First-principles data

Formula, Symmetry, System, Theory, Remark, Result
monoclinic HfO2, P21/c, "Sn on Hf's site next to interstitial Cu, charge 0, spin 1/2, about C1 symmetry, nucleus: O with 3 Hf at 2.12 to 2.26 Å and 1 Sn at 2.21 Å, 2.21 Å from the atom with the most spin", HSE06, this charge is never the stable one, local p-channel spin population (PAW-sphere projection) 0.033 electrons
hydroxylated α-Al2O3(0001) with a bridging OH density of 15.3 nm⁻², -, "band of the O-H stretch of OH bonded to two Al (the lower in wavenumber of 2 such; one mode per cell) at the reacting site before the step O-H* + RuCp2 → O-Ru(C5H5)* + CpH, 1.4 nm² surface cell", r2SCAN+rVV10, such values missed their lab check in r2SCAN+rVV10, ν̃_harm 3806 cm-1; anharmonic wavenumber estimated from a Morse potential 3619 cm-1; harmonic frequency ω of the deuterated analog (D for H) 2769 cm-1
gaseous PbO, -, name: lead monoxide, binary-encounter-Bethe (BEB) theory on Hartree-Fock orbitals with an ωB97M-V threshold, "not checked against measurements; its ionization threshold is unsure; too low, as an outer core shell is left out", electron-impact total ionization cross section (TICS) at 10 eV 0.165 Å²; electron-impact total ionization cross section (TICS) at 12 eV 0.884 Å²; electron-impact total ionization cross section (TICS) at 15 eV 1.87 Å²; electron-impact total ionization cross section (TICS) at 20 eV 3.27 Å²
gas-phase ion-pair formation e⁻ + HfH(NMe2)2 → HfH(NMe2)⁻ + NMe2⁺ (rearranged) + e⁻, -, -, ωB97M-V//ωB97X-D3(BJ), not checked against measurements, thermodynamic threshold energy at 0 K 9.55 eV